Formula & Case & Functional & Remark & Result \\
\hline
reaction Ru(CH2CHCHCH2)(PhEt)* → Ru(CH2CHCHCH)(PhEt)* + H* on Ru(0001) precovered with 5.0 O per nm² & 1.59 nm² cell, PhEt: ethylbenzene & r²SCAN+rVV10//rev-vdW-DF2 & the same calculation in rev-vdW-DF2 missed its lab check on clean surfaces' barriers & apparent activation energy relative to the gas-phase reactant -2.44 eV; ΔΔE_TS (covered − clean, each vs. gas phase) 1.12 eV \\
transfer of one hydrogen atom from CH$_{3}$CH(CH$_{3}$)OH* to the surface, leaving CH$_{3}$C(CH$_{3}$)OH*, on Mo(110) initially covered with 2.3 EtCp groups/nm² & 1.75 nm² cell & RPBE//rev-vdW-DF2 & - & apparent activation energy relative to the gas-phase reactant 2.07 eV \\
surface reaction CH$_{3}$CH(CH$_{3}$)OH* → CH$_{3}$CH(CH$_{2}$)OH* + H* over Rh(111) in the presence of 1.9 adsorbed acac groups per nm² & 1.57 nm² cell, acac: acetylacetonate & optB88-vdW//rev-vdW-DF2 & the same calculation in rev-vdW-DF2 missed its lab check on clean surfaces' barriers; any barrier to entering the layer is left out & apparent activation energy relative to the gas-phase reactant -0.32 eV \\
*HCOOH → *HCOO + *H on CO*-precovered Ir(111), 3.9 CO* nm⁻² & 1.03 nm² cell & optB88-vdW//rev-vdW-DF2 & the same calculation in rev-vdW-DF2 missed its lab check on clean surfaces' barriers; any barrier to entering the layer is left out & apparent activation energy relative to the gas-phase reactant -0.23 eV \\